Relaxed structures from a DFT study of an adlayer of CO on Al-terminated D023-ZrAl3(110)

They can include metastable forms and reference structures, such as a clean host or a free molecule. Learned potentials proposed many of the starting structures, and made any amorphous part.

A slab (Al66C24O24Zr18), relaxed in rev-vdW-DF2 with the first 48 atoms held:
132
Lattice="12.1265 0 0 -0.2084 12.1247 0 0 0 25" pbc="T T F"
Al 6.063 0 6
Al 0.993 1.01 6
Al 8.05 2.021 6
Al 2.979 3.031 6
Al 10.036 4.042 6
Al 4.966 5.052 6
Al -0.104 6.062 6
Al 6.952 7.073 6
Al 1.882 8.083 6
Al 8.938 9.094 6
Al 3.869 10.104 6
Al 10.925 11.114 6
Al 3.529 0.505 7.417
Zr 10.662 1.439 7.417
Zr 5.437 2.602 7.417
Al 0.444 3.537 7.417
Al 7.502 4.546 7.417
Zr 2.508 5.481 7.417
Zr 9.41 6.644 7.417
Al 4.416 7.579 7.417
Al 11.474 8.588 7.417
Zr 6.481 9.523 7.417
Zr 1.256 10.685 7.417
Al 8.389 11.62 7.417
Al 6.063 0 8.834
Al 0.993 1.01 8.834
Al 8.05 2.021 8.834
Al 2.979 3.031 8.834
Al 10.036 4.042 8.834
Al 4.966 5.052 8.834
Al -0.104 6.062 8.834
Al 6.952 7.073 8.834
Al 1.882 8.083 8.834
Al 8.938 9.094 8.834
Al 3.869 10.104 8.834
Al 10.925 11.114 8.834
Zr 3.451 0.581 10.25
Al 10.584 1.516 10.25
Al 5.515 2.525 10.25
Zr 0.522 3.46 10.25
Zr 7.423 4.623 10.25
Al 2.43 5.558 10.25
Al 9.488 6.567 10.25
Zr 4.495 7.502 10.25
Zr 11.396 8.665 10.25
Al 6.403 9.599 10.25
Al 1.334 10.608 10.25
Zr 8.467 11.543 10.25
Al 8.072 1.996 11.585
Al 2.978 3.025 11.624
Al 3.874 10.129 11.64
Al 6.025 0.059 11.73
Al 0.985 0.945 11.712
Al -0.076 5.951 11.663
Al 6.88 7.135 11.704
Al 1.933 8.01 11.686
Al 10.971 11.065 11.696
Al 10.009 4.033 11.759
Al 5.008 5.1 11.813
Al 8.946 9.139 11.773
Al 0.503 3.329 12.933
Al 4.376 7.562 12.887
Al 3.441 0.539 12.955
Al 11.683 8.239 13.002
Al 7.479 4.487 13.147
Zr 2.513 5.331 13.188
Zr 9.272 6.666 13.19
Zr 6.347 9.652 13.19
Zr 1.374 10.544 13.179
Zr 5.322 2.679 13.261
Al 8.425 11.539 13.283
Zr 10.765 1.227 13.433
Al 8.061 2.032 14.308
Al 6.191 0.185 14.625
Al 10.516 4.16 14.572
C 4.636 8.507 14.585
C 3.618 1.5 14.678
C 1.363 3.709 14.665
C -0.053 9.13 14.742
C 9.832 11.286 14.691
Al 1.443 1.518 14.761
C 7.56 5.693 14.781
Al 4.014 10.486 14.791
Al 5.434 5.615 14.93
C 10.372 6.793 14.925
Al 2.622 8.142 14.947
Al 9.957 9.166 14.891
Al 7.209 7.664 15.031
Al 11.742 11.124 15.118
C 1.875 10.823 15.229
O 4.389 0.346 15.316
C 5.745 3.019 15.342
Al 3.238 3.412 15.301
O 0.164 4.478 15.314
O 3.613 5.284 15.341
C 2.538 6.238 15.336
C 6.662 9.891 15.301
O 5.385 7.474 15.441
C 11.09 1.822 15.486
O 0.835 8.167 15.453
Al 0.648 6.217 15.802
O 8.029 5.105 16.028
O 10.995 6.766 16.017
O 9.215 11.395 16.064
C 9.345 4.598 16.191
C 8.386 2.036 16.283
O 5.907 2.984 16.535
O 6.658 9.862 16.504
O 1.947 10.902 16.461
O 11.253 2.048 16.637
C 9.311 10.104 16.66
C 6.509 0.158 16.757
C 1.566 1.361 16.865
C 7.963 7.546 17
C 4.207 10.461 16.99
C 5.708 5.412 17.139
C 3.071 8.009 17.071
C 11.777 11.236 17.18
O 9.743 4.538 17.332
O 8.691 1.961 17.382
C 3.412 3.42 17.357
O 9.138 10.006 17.846
O 6.611 0.336 17.877
C 0.676 5.749 17.877
O 1.694 1.247 18.001
O 8.383 7.351 18.032
O 3.339 7.543 18.086
O 4.255 10.51 18.127
O 5.795 5.548 18.264
O 11.79 11.208 18.316
O 3.4 3.391 18.499
O 0.942 5.377 18.915

A slab (Al66C24O24Zr18), relaxed in rev-vdW-DF2 with the first 48 atoms held:
132
Lattice="12.1265 0 0 -0.2084 12.1247 0 0 0 25" pbc="T T F"
Al 6.063 0 6
Al 0.993 1.01 6
Al 8.05 2.021 6
Al 2.979 3.031 6
Al 10.036 4.042 6
Al 4.966 5.052 6
Al -0.104 6.062 6
Al 6.952 7.073 6
Al 1.882 8.083 6
Al 8.938 9.094 6
Al 3.869 10.104 6
Al 10.925 11.114 6
Al 3.529 0.505 7.417
Zr 10.662 1.439 7.417
Zr 5.437 2.602 7.417
Al 0.444 3.537 7.417
Al 7.502 4.546 7.417
Zr 2.508 5.481 7.417
Zr 9.41 6.644 7.417
Al 4.416 7.579 7.417
Al 11.474 8.588 7.417
Zr 6.481 9.523 7.417
Zr 1.256 10.685 7.417
Al 8.389 11.62 7.417
Al 6.063 0 8.834
Al 0.993 1.01 8.834
Al 8.05 2.021 8.834
Al 2.979 3.031 8.834
Al 10.036 4.042 8.834
Al 4.966 5.052 8.834
Al -0.104 6.062 8.834
Al 6.952 7.073 8.834
Al 1.882 8.083 8.834
Al 8.938 9.094 8.834
Al 3.869 10.104 8.834
Al 10.925 11.114 8.834
Zr 3.451 0.581 10.25
Al 10.584 1.516 10.25
Al 5.515 2.525 10.25
Zr 0.522 3.46 10.25
Zr 7.423 4.623 10.25
Al 2.43 5.558 10.25
Al 9.488 6.567 10.25
Zr 4.495 7.502 10.25
Zr 11.396 8.665 10.25
Al 6.403 9.599 10.25
Al 1.334 10.608 10.25
Zr 8.467 11.543 10.25
Al 8.062 2.004 11.611
Al 10.043 4.026 11.599
Al 3.866 10.103 11.598
Al 5.86 12.121 11.577
Al 4.971 5.073 11.678
Al -0.094 6.065 11.652
Al 6.978 7.046 11.669
Al 1.872 8.102 11.671
Al 8.938 9.102 11.725
Al 10.911 11.104 11.672
Al 1.037 1.027 11.809
Al 2.946 3.01 11.79
Al 11.474 8.546 12.827
Al 7.521 4.551 13.134
Zr 2.484 5.544 13.115
Zr 9.443 6.606 13.148
Al 4.402 7.602 13.136
Al 3.577 0.485 13.219
Zr 10.687 1.324 13.242
Zr 5.413 2.711 13.234
Al 0.308 3.654 13.2
Zr 1.22 10.668 13.235
Al 8.353 11.59 13.168
Zr 6.59 9.332 13.362
Al 5.883 12.071 14.331
Al 8.025 2.039 14.365
Al 9.914 3.997 14.396
Al 3.912 10.107 14.352
Al 5.087 5.343 14.552
Al 11.917 6.298 14.624
Al 2.081 8.069 14.635
C 11.722 9.259 14.606
C 5.731 7.388 14.661
Al 9.528 9.171 14.683
Al 1.155 1.105 14.767
Al 3.033 3.311 14.869
Al 7.502 6.636 15.06
C 9.299 11.319 15.051
C 0.871 3.256 15.151
C 2.327 5.687 15.207
C 9.706 6.773 15.233
O 0.281 8.077 15.249
Al 11.32 11.1 15.245
C 3.231 1.257 15.257
C 1.614 10.764 15.339
C 10.852 1.474 15.36
C 5.522 2.859 15.378
C 6.934 9.647 15.465
O 5.06 7.511 15.968
O 8.697 11.698 16.09
O 3.698 0.785 16.285
O 0.545 3.599 16.283
C 6.085 0.079 16.363
C 8.162 1.842 16.381
C 10.126 4.059 16.425
C 7.56 4.93 16.37
O 2.195 5.714 16.418
C 4.149 10.089 16.365
O 10.796 1.545 16.549
C 4.886 6.127 16.451
O 9.837 6.823 16.474
O 1.729 10.681 16.528
O 5.53 2.806 16.561
O 7.001 9.702 16.635
C -0.067 5.974 16.785
C 2.338 8.062 16.822
C 9.613 9.144 16.852
C 0.99 0.876 17.001
C 3.175 3.577 17.102
C 7.42 7.346 17.216
C 11.623 11.519 17.269
O 7.324 4.481 17.401
O 6.168 0.072 17.5
O 8.184 1.906 17.521
O 4.399 10.004 17.477
O 10.057 4.036 17.568
O 4.694 5.968 17.619
O -0.056 6.013 17.921
O 1.421 1.363 17.959
O 2.36 8.135 17.953
O 9.721 9.274 17.976
O 3.157 3.519 18.229
O 7.328 7.379 18.345
O 11.401 11.266 18.38

A slab (Al66C24O24Zr18), relaxed in rev-vdW-DF2 with the first 48 atoms held:
132
Lattice="12.1265 0 0 -0.2084 12.1247 0 0 0 25" pbc="T T F"
Al 6.063 0 6
Al 0.993 1.01 6
Al 8.05 2.021 6
Al 2.979 3.031 6
Al 10.036 4.042 6
Al 4.966 5.052 6
Al -0.104 6.062 6
Al 6.952 7.073 6
Al 1.882 8.083 6
Al 8.938 9.094 6
Al 3.869 10.104 6
Al 10.925 11.114 6
Al 3.529 0.505 7.417
Zr 10.662 1.439 7.417
Zr 5.437 2.602 7.417
Al 0.444 3.537 7.417
Al 7.502 4.546 7.417
Zr 2.508 5.481 7.417
Zr 9.41 6.644 7.417
Al 4.416 7.579 7.417
Al 11.474 8.588 7.417
Zr 6.481 9.523 7.417
Zr 1.256 10.685 7.417
Al 8.389 11.62 7.417
Al 6.063 0 8.834
Al 0.993 1.01 8.834
Al 8.05 2.021 8.834
Al 2.979 3.031 8.834
Al 10.036 4.042 8.834
Al 4.966 5.052 8.834
Al -0.104 6.062 8.834
Al 6.952 7.073 8.834
Al 1.882 8.083 8.834
Al 8.938 9.094 8.834
Al 3.869 10.104 8.834
Al 10.925 11.114 8.834
Zr 3.451 0.581 10.25
Al 10.584 1.516 10.25
Al 5.515 2.525 10.25
Zr 0.522 3.46 10.25
Zr 7.423 4.623 10.25
Al 2.43 5.558 10.25
Al 9.488 6.567 10.25
Zr 4.495 7.502 10.25
Zr 11.396 8.665 10.25
Al 6.403 9.599 10.25
Al 1.334 10.608 10.25
Zr 8.467 11.543 10.25
Al 6.063 -0.001 11.582
Al 8.049 2.02 11.582
Al 10.035 4.041 11.582
Al -0.105 6.062 11.582
Al 1.881 8.083 11.582
Al 3.868 10.103 11.582
Al 1.024 1.042 11.756
Al 2.946 2.997 11.756
Al 4.997 5.083 11.756
Al 6.919 7.039 11.757
Al 8.969 9.124 11.757
Al 10.891 11.08 11.756
Zr 10.677 1.421 13.131
Zr 5.418 2.616 13.131
Zr 2.523 5.463 13.131
Zr 9.391 6.658 13.132
Zr 6.496 9.504 13.132
Zr 1.237 10.7 13.131
Al 3.596 0.435 13.188
Al 0.373 3.603 13.188
Al 7.568 4.476 13.188
Al 4.346 7.644 13.188
Al 11.54 8.518 13.188
Al 8.319 11.685 13.188
Al 8.047 2.018 14.354
Al 10.033 4.038 14.354
Al 12.02 6.06 14.354
Al 1.879 8.08 14.354
Al 3.866 10.101 14.354
Al 5.853 12.122 14.354
Al 0.98 0.997 14.734
Al 2.984 3.036 14.734
Al 4.952 5.037 14.735
Al 6.956 7.077 14.733
Al 8.925 9.08 14.735
Al 10.93 11.12 14.734
C 3.066 0.95 15.201
C 10.648 1.443 15.248
C 5.442 2.588 15.249
C 0.896 3.082 15.201
C 7.038 4.992 15.202
C 2.494 5.484 15.248
C 9.415 6.629 15.25
C 4.869 7.122 15.202
C 11.011 9.034 15.202
C 6.467 9.527 15.249
C 1.26 10.671 15.248
C 8.843 11.165 15.202
O 3.478 0.544 16.277
O 0.484 3.486 16.277
O 7.45 4.586 16.277
O 4.456 7.528 16.277
O 11.423 8.627 16.278
O 8.43 11.569 16.277
O 10.591 1.495 16.445
C 8.045 2.013 16.423
O 5.495 2.533 16.445
C 10.029 4.035 16.423
O 2.438 5.537 16.445
C 12.018 6.054 16.423
O 9.468 6.574 16.446
C 1.875 8.077 16.423
O 6.411 9.58 16.446
C 3.863 10.096 16.423
O 1.314 10.615 16.445
C 5.847 12.12 16.423
C 0.818 0.831 16.983
C 3.146 3.2 16.982
C 4.79 4.873 16.984
C 7.119 7.242 16.982
C 8.763 8.914 16.984
C 11.092 11.284 16.983
O 8.042 2.013 17.562
O 10.029 4.033 17.563
O 12.014 6.054 17.563
O 1.875 8.075 17.563
O 3.861 10.096 17.563
O 5.847 12.117 17.563
O 1.063 1.079 18.067
O 2.9 2.95 18.066
O 5.035 5.121 18.068
O 6.872 6.992 18.065
O 9.007 9.162 18.069
O 10.846 11.034 18.067
